We ran DFT-LDA on polar orthorhombic (Pca21) ZrO2 with La on 3.12% of the cation sites and V on 3.12% of the cation sites (stress-free, one quasi-random Zr30LaVO64 cell, uniform polarization reversal with oxygen crossing the cation planes, through Pbcm) (remark: not checked against measurements) and found that its switching barrier is 115.9 meV per formula unit, its energy of the reversed state relative to the start, with the dopants left in place is -2.4 meV per formula unit and its spontaneous polarization (half the charge switched along c) is 70.2 μC/cm². When the reaction Rh(CH2CHCHCH2)(Cp)* → Rh(CH2CHCHCH2)* + (Cp)* on Rh(100) is calculated with harmonic transition-state theory on RPBE//rev-vdW-DF2 (remark: an adsorbate's ring lies on the surface, and has nearly left its metal; it probably has a faster way to split), the log10 of the forward rate constant in s⁻¹ (200 °C) is 7.3, the log10 of the forward rate constant in s⁻¹ (300 °C) is 8.3 and the log10 of the forward rate constant in s⁻¹ (400 °C) is 9.0. We ran RPBE//r2SCAN+rVV10 on the reaction ZnEt2 → ZnEt* + Et* (dissociative adsorption) on clean Nb(110) (surface supercell of 1.23 nm²) (remark: not checked against measurements) and found that its adsorption energy before reaction (negative if bound) is -0.38 eV, its reaction energy (from the separated reactants to the product) is -1.28 eV and its reaction energy (from the separated reactants to the product, at the best site found) is -1.33 eV. When ferroelectric orthorhombic (Pca2_1) Hf0.5Zr0.5O2(111) sandwiched between short-circuited Ir(111) electrodes (6 cation planes thick, ordered alloy, fcc Ir strained to fit the film, abrupt single-domain model, polarization counted from cubic fluorite, with 1/2 O removed and 1/2 N added for each outermost cation at its top interface, polarized away from the top interface) is calculated with RPBE on r2SCAN+rVV10 geometries (remark: not checked against measurements), the out-of-plane electric field in the film (negative if it opposes the polarization) is 1.9 MV/cm. We ran DD-PBE0 on HSE06 geometries on Ir replacing Sn in tetragonal rutile SnO2 (charge +1, spin 1, about D2h symmetry, nucleus: Sn with 6 O at 2.05 to 2.15 Å, 3.73 Å from the atom with the most spin, mean of 4 alike) (remark: the isotropic part lacks core polarization) and found that its isotropic ¹¹⁹Sn hyperfine coupling a is 4.55 MHz and its axial ¹¹⁹Sn hyperfine coupling b (A∥ = a + 2b) is -1.87 MHz. We ran r2SCAN molecular dynamics on one impact of a neutral 50 eV Ar atom on p(2×1)-O/Mo(110) with O at 0.5 ML in 3-fold hollow sites (incident along the normal, on a line that passes 0.97 Å from Mo 0.1 Å below the top and 1.70 Å from Mo at the top, slab at 0 K, depths below the host's highest atom, negative above it) (remark: one trajectory, not a mean) and found that its depth of the projectile (at 0.8 fs) is -3.99 Å, its depth of the projectile (at 5 fs) is -3.34 Å, its depth of the projectile (at 9.2 fs) is -2.69 Å, its depth of the projectile (at 13.4 fs) is -2.04 Å, its depth of the projectile (at 17.8 fs) is -1.39 Å and its depth of the projectile (at 21.8 fs) is -0.89 Å. When O at a subsurface interstitial site of Ru(10-10) (weakest-bound of 7 O_ads per cell (10.1 nm⁻²) taken to its lowest-energy site with depth between 2.15 and 4.3 Å, the rest remaining O_ads) is calculated with rev-vdW-DF2 (remark: metastable, as a structure with another adatom moved lies lower), the largest displacement of a host atom (in the cell, from all its O atoms together) is 0.35 Å and the strain energy of the host lattice (in the cell, from all its O atoms together) is 2.81 eV. We ran r²SCAN on strontium and niobium co-doped ZrO2, antipolar orthorhombic phase (Pbca), at 3.12% and 6.25% of cation sites, respectively (fully relaxed, single Zr29Nb2SrO64 SQS) (remark: not checked against measurements) and found that its energy relative to the polar Pca21 phase is -10.3 meV per formula unit. When diffusion of the pair of substitutional Al and a vacancy on Si sites along the (011) twin boundary in MnP-type NiSi is calculated with r²SCAN (remark: not checked against measurements), the migration barrier (along [100]) is 1.40 eV, the migration barrier (along [01-1]) is 1.40 eV, the migration barrier in the easiest direction minus the bulk's is -0.04 eV and the migration barrier in the easiest direction minus the bulk's, plus the segregation energy is -0.32 eV. When Ru(acac)3 adsorbed on Al-terminated RuAl(100) precovered with 1.9 CH3CH(CH2)CH3 per nm² (1.61 nm² cell, acac: acetylacetonate) is calculated with rev-vdW-DF2, the net Bader charge on the adsorbate is -2.48 e, the work function change on adsorption is -0.32 eV and the highest harmonic wavenumber of the adsorbate is 3100 cm-1. When a Ga atom (bonded to 6 O; 2.51 Å from the defect) at interstitial H (charge +1; as a hydroxyl; nearest metals Ga at 2.4 Å, Ga at 2.5 Å, In at 2.7 Å, Ga at 2.9 Å and Ga at 3.0 Å) in amorphous phase of In-Ga-Zn-O with 2:3:1 cation stoichiometry is calculated with LAK on r2SCAN geometries (remark: such values missed their lab check; a learned potential made the glass), the quadrupole coupling C_Q of ⁷¹Ga is -5.9 MHz. When a surface N atom (bonded to 2 H, and to O of the adsorbate; donating an H bond to N; 1.8 Å above the adsorbate-free surface's top heavy atom) beside reacted O3 (split into H2NO (with NH2 from the slab, with no bond to the surface) and O2 (on Ga)) on GaN(10-10) slab with each top Ga terminated by a single NH2 and each top N by a single H (at a coverage of 1.01/nm²) is calculated with HSE06 ΔSCF on r2SCAN+rVV10 geometries (remark: its lab check passed, but had no case like this; other products may be lower; less sure, as electrons probably drifted into a level that the hole pulls down), the core-level N 1s binding energy (from the vacuum level of the adsorbate-free surface, calibrated to one measured line) is 404.87 eV and the core-level N 1s binding-energy shift (relative to the substrate's own line) is 3.69 eV. When H_i defect in amorphous In-Sn-Zn oxide, cation ratio In:Sn:Zn = 1:1:1 is calculated with r2SCAN + transition-state theory (remark: a learned potential made the glass; the activation energy is too high, to judge by measurements on In-Ga-Zn oxides), the standard deviation over samples of the activation energy of the defect's diffusivity (charge +1, 100 to 400 °C) is 0.15 eV. We ran r2SCAN+rVV10 on the band of the skeletal bend at CH bonded to two C and Hf (mixed with the bend of CH bonded to two C and Hf; the higher in wavenumber of 2 such; 3 modes per cell) at the reacting site after the step O-Hf(C5H5)2Cl* + H2O → O-Hf(C5H5)2(OH)* + HCl (earlier: HfCp2Cl2 binds at O-H and loses Cl as HCl) on hydroxylated (101) face of α-cristobalite SiO2 with 4.9 OH nm⁻² present as single silanols (simulation cell of 1.6 nm²) (remark: such values missed their lab check in r2SCAN+rVV10; the product may have lower forms) and found that its harmonic wavenumber (intensity-weighted mean) is 861 cm-1. When the etch step (*N)2SiF2 + Cl(g) → (*N)SiClF2 + *N• (Cl• breaking the Si-N back bond, from the Si side; once the site has reacted with 1 HF) on amorphous Si3N4 with 4.3 F and 4.3 NH per nm² (initial bond lengths at one Si site: Si–F 1.58 and 1.58 Å, Si–N 1.73 and 1.74 Å, cell area 1.16 nm²) is calculated with RPBE//r2SCAN+rVV10 (remark: not checked against measurements; its edge-sharing tetrahedra may be unusually reactive; one patch of a glass that a learned potential made; one site of one small amorphous model; the product is barely a minimum; the surface is metastable, as it has a lower form; without the halogen atom's spin-orbit coupling), the reaction energy (from the separated reactants to the product) is 0.27 eV. We ran RPBE//r2SCAN+rVV10 on the etch step *TaF3 + *F → TaF4(g) (the Ta is an adatom, and takes F from the terrace) on Ta(110) with 0.8×10¹⁴ F/cm² on its terrace (cell area 1.23 nm²) (remark: not checked against measurements; a higher saddle may lie on the way) and found that its reverse barrier (from the adsorbed products) is 0.80 eV. When Ni diffusion via vacancies in cubic Au (space group Fm-3m) (substituting for Au, as a complex with a vacant Au site) is calculated with r²SCAN (remark: this method missed its lab check on differences between solutes), the activation energy of diffusion with equilibrium vacancies is 1.09 eV and the activation energy of diffusion at a fixed vacancy concentration is 0.66 eV. When an F atom (in F5W; bonded to W; F-W 1.87 Å) of the adsorbed product of the step WF6 → WF5* + F* on clean Pd(111) (at a coverage of 0.95/nm²) is calculated with PBEsol ΔSCF on r2SCAN+rVV10 geometries (remark: its lab check passed, but had no case like this; the product may have lower forms; a charge-transfer final state, so the main line may lie higher), the core-level F 1s binding energy (from the Fermi level, calibrated to one measured line) is 683.37 eV. We ran ωB97M-V/SMD//B3LYP-D4 with no outer waters on the aqueous conversion of [Ba(C2H5O7P2)(H2O)6]⁻ (distorted dodecahedral, singlet, ligand bound by 2 phosphoryl O, protonated at alcohol O and phosphoryl O) to [Ba(C2H5O7P2)(H2O)7]⁻ (capped square antiprismatic, singlet, ligand bound by 2 phosphoryl O, protonated at alcohol O and phosphoryl O) (balanced by liquid water; ligand, in any protonation state: 1-hydroxyethane-1,1-diphosphonate) (remark: not checked against measurements) and found that its standard Gibbs energy change at 25 °C is 13.7 kJ/mol. When Ni replacing Si in zircon-type ZrSiO4 is calculated with r2SCAN with HSE06 band edges (remark: less sure for a partly filled d or f shell; the host's gap may be too narrow; this method missed its lab check), the transition level above valence band (+1/0) is 1.04 eV, the transition level below conduction band (+1/0) is 5.41 eV, the transition level above valence band (0/-1) is 1.80 eV, the transition level below conduction band (0/-1) is 4.65 eV, the transition level above valence band (-1/-2) is 3.68 eV and the transition level below conduction band (-1/-2) is 2.76 eV. When the Ca-Si pair (Ca_Hf–Si_Hf) in monoclinic HfO2 (charge -1, spin 1/2, about C1 symmetry, nucleus: Hf with 7 O at 1.99 to 2.27 Å, 2.24 Å from the atom with the most spin) is calculated with HSE (remark: this charge is never the stable one; the isotropic part lacks core polarization), the principal ¹⁷⁷Hf hyperfine value (smallest in size) is -19.3 MHz, the principal ¹⁷⁷Hf hyperfine value (middle in size) is -20.6 MHz and the principal ¹⁷⁷Hf hyperfine value (largest in size) is -22.2 MHz. When B on N's site next to Mg on B's site in h-BN (space group P63/mmc) (at the measured lattice, charge 0, spin 1/2, about C1 symmetry, nucleus: N with 3 B at 1.45 to 1.47 Å, 2.52 Å from the atom with the most spin) is calculated with HSE, the principal ¹⁴N hyperfine value (smallest in size) is -0.99 MHz, the principal ¹⁴N hyperfine value (middle in size) is -1.25 MHz, the principal ¹⁴N hyperfine value (largest in size) is 2.21 MHz and the core-polarization part of the isotropic ¹⁴N hyperfine coupling is -0.93 MHz. We ran PBEsol on r2SCAN+rVV10 geometries on an unsupported 6-cation-layer (001) slab cleaved from ferroelectric o-ZrO2 (Pca21) (1 Ce_Zr per 1×2 surface cell (53 Å²) in cation layer 1 from the P− surface, 2 × (OH⁻ on P+, H⁺ on P−) adsorbed per cell, polar axis ∥ [001]) (remark: not checked against measurements) and found that its solution energy (taking up fluorite CeO2 and giving off monoclinic ZrO2) is -0.280 eV per Ce. When a Zn atom (bonded to 4 O; 3.97 Å from the defect) at an O vacancy holding one H (charge +1; as H on metal; the missing O was bonded to 2 Ga and 1 Zn; nearest metals Ga at 1.5 Å, Ga at 2.1 Å, Zn at 2.3 Å, Ga at 3.3 Å and Ga at 3.4 Å) in amorphous gallium-zinc oxide (1:1 Ga:Zn) is calculated with r²SCAN (remark: not checked against measurements; a learned potential made the glass; without the cell's charged background, about 0.2 eV higher per unit of positive charge; with the core hole its sign may differ), the initial-state Zn 1s binding-energy shift (relative to its element's mean in the defect-free film) is -0.46 eV and the initial-state Zn 1s binding-energy shift (relative to the same atom without the defect) is -0.04 eV.